Calculated properties

- magnesium metasilicate ilmenite, Ni_Mg defect: r2SCAN with HSE06 band edges unpaired electrons (charge +2) 0.00, unpaired electrons (charge +1) 1, unpaired electrons (charge 0) 2, unpaired electrons (charge -1) 1, unpaired electrons (charge -2) 0.00
- barium orthogermanate (space group P21/c), O_i defect: r2SCAN with HSE06 band edges unpaired electrons (charge +2) 0.00, unpaired electrons (charge +1) 1, unpaired electrons (charge 0) 0.00, unpaired electrons (charge -1) 1, unpaired electrons (charge -2) 0.00
- Be1 Ge2 N4 Zn1 (space group I-4), Li_Be defect: r2SCAN with HSE06 band edges (remark: further charges may be stable) unpaired electrons (charge 0) 1, unpaired electrons (charge -1) 0.00
- As1 Cd2 Na3 O6 (space group C2/m), In_Cd defect: r2SCAN with HSE06 band edges (remark: further charges may be stable) unpaired electrons (charge +1) 0.00, unpaired electrons (charge 0) 1
- Ag1 Sc1 Se2 (space group P-3m1), Ni_Sc defect: r2SCAN with HSE06 band edges unpaired electrons (charge -1) 2, unpaired electrons (charge -3) 0.00
- Hg1 Mg3 S4 (space group P-43m), Li_Hg defect: r2SCAN with HSE06 band edges unpaired electrons (charge +1) 0.00, unpaired electrons (charge 0) 1, unpaired electrons (charge -1) 0.00
- Al3 Ga1 N4 (space group Pm), Mg_Al defect, Wyckoff position 1a (0.5, 0, 0.33): r2SCAN with HSE06 band edges (remark: further charges may be stable) unpaired electrons (charge 0) 1, unpaired electrons (charge -1) 0.00
- Ga2 In1 Sb3 (space group Cc), V_Sb defect, Wyckoff position 4a (0.37, 0.41, 0.11): r2SCAN+rVV10 with HSE06 band edges (remark: further charges may be stable) unpaired electrons (charge -1) 0.00, unpaired electrons (charge -2) 1, unpaired electrons (charge -3) 0.00